DFT results

[r2SCAN+rVV10] amorphous Si3N4 with 4.3×10¹⁴ cm⁻² NH2 and 4.3×10¹⁴ cm⁻² NH, reaction MoOF4 → MoOF3* + F* at a full inhibitor layer of acetylacetone (enol) (bound by Hacac + NH2* → C5H7O2* + NH3; 3.4 per nm²), less one molecule per cell,, 1.16 nm² of surface per supercell (remark: an unconfirmed saddle; one patch of a glass that a learned potential made; other bonds change too; the slab has a lower form): transition-state Bader charge of the reacting Si atom = 3.15 e, transition-state Bader charge of the reacting N atom = -1.19 e, transition-state Bader charge of the reacting Mo atom = 2.87 e, transition-state Bader charge of the reacting F atom = -0.86 e
[r2SCAN+rVV10] OH-terminated amorphous SiO2 (4.1 OH nm⁻²), reaction O-[C3H9Si]* + Ir(acac)3 → O-Ir(acac)2* + [C3H9Si]acac (Ir(acac)3 = tris(acetylacetonato)iridium) at a full inhibitor layer of (dimethylamino)trimethylsilane (bound by SiMe3(NMe2) + H* → SiC3H9* + C2H7N; 2.8 per nm²), less one molecule per cell,, 1.45 nm² of surface per supercell (remark: one patch of a glass that a learned potential made; the slab has a lower form): transition-state Bader charge of the reacting Si atom = 2.98 e, transition-state Bader charge of the reacting Ir atom = 1.60 e